Simulation summary

[PBEsol] Co₂PtNi (Cmmm, No. 65): volumetric mass density = 13.11 g/cm3, average distance from each atom to its closest neighbor = 2.526 Å, a = 5.051 Å, unit cell dimension b = 7.230 Å, c-axis length = 2.578 Å, mean distance d_avg of the 12 nearest atoms from the Pt site = 2.553 Å
[PBEsol] CaSnHfTiO₆ (F4̄3m, No. 216): volumetric mass density = 6.362 g/cm3, average distance from each atom to its closest neighbor = 2.121 Å, a = 7.949 Å, mean distance d_avg of the 12 nearest atoms from the Ca site = 2.811 Å
[PBE+D3(BJ)] ScInSe₂Te (R3m, No. 160): volumetric mass density = 5.633 g/cm3, average distance from each atom to its closest neighbor = 2.751 Å, a = 3.998 Å, c-axis length = 28.45 Å, mean distance d_avg of the 6 nearest atoms from the In site = 2.902 Å
[PBEsol] ZrCo₂NiGe₄ (Pm, No. 6): volumetric mass density = 8.003 g/cm3, average distance from each atom to its closest neighbor = 2.398 Å, a = 5.018 Å, unit cell dimension b = 3.750 Å, c-axis length = 6.157 Å, angle β between the conventional lattice vectors a and c = 91.47 deg